Computed values

crystal	space group	system	theory	remark	surface energy per unit area [J/m²]	lab value
Mg4Cu3Sb4	P-43m	(100) surface, another cut	DFT (r2SCAN)	-	0.78	-
TlRbF2(110) surface	P4/nmm	-	r²SCAN+rVV10	may be polar	1.41	-
ZrInTe2(01-15) surface	R3m	-	r²SCAN+rVV10	-	0.44	-
thallium trichloride(021) surface	C2/m	-	r²SCAN+rVV10	-	0.21	-
AlBaSi(10-12) surface	P-6m2	-	DFT-PBE	-	0.78	-
LuTeCl(100) surface	C2/m	-	vdW-DF-cx	-	0.13	-
ReTaO6(10-1) surface	Cm	-	r²SCAN+rVV10	perhaps lowered by a distortion	1.01	-
Sn2Au2Cs(001) surface	I4/mmm	terminated at a different atomic plane	DFT (r2SCAN)	perhaps lowered by a distortion	0.35	-
OsHfP(20-21) surface	P-62m	-	DFT (r2SCAN)	-	1.92	-
dinickel boride(211) surface	I4/mcm	NSP calculation	r²SCAN+rVV10	-	2.77	-
L12 Rh3Nb(221) surface	-	-	r²SCAN+rVV10	-	3.14	-
WMgO3(01-1) surface	P-1	-	DFT (r2SCAN)	-	1.78	-
ZnCu2Zr(211) surface	Fm-3m	-	r²SCAN+rVV10	-	2.11	-
TaPa3(221) surface	Pm-3m	-	DFT-PBE	-	1.49	-
ZB indium(III) phosphide(110) surface	-	-	r²SCAN+rVV10	-	0.85	surface energy = 0.86 J/m² ((110) face, fracture surface energy)
CeRh2	Fd-3m	(110) surface	DFT-PBE	-	1.36	-
GaMgCl3(01-18) surface	R-3	-	r²SCAN+rVV10	-	0.20	-
MoPt	Pmma	(100) surface	r²SCAN+rVV10	-	2.89	-
TlPb2Cl2F5	R3m	(0001) surface	r²SCAN+rVV10	-	0.10	-
ruthenium monoboride(10-11) surface	P6_3/mmc	-	DFT-PBE	-	2.16	-
Ba3Re2Os4P6	I4/mmm	(001) surface, another cut	DFT (r2SCAN)	-	1.03	-
La3Sb(221) surface	Pm-3m	-	DFT-PBE	-	0.73	-
GeIrS	Pca21	(100) surface	r²SCAN+rVV10	-	0.90	-
PtSmGe(100) surface	Pnma	-	DFT (r2SCAN)	-	1.43	-